{"formula": "PF3", "sg": "Ama2", "xc": "r2SCAN+D3(BJ)", "V/N [Å^3/atom]": 16.3}
{"formula": "HfZrVS6", "sg": "P3m1, #156", "xc": "LDA", "remark": "doubtful: it includes the strain energy of another functional's geometry", "ΔEf [eV per atom]": -1.40}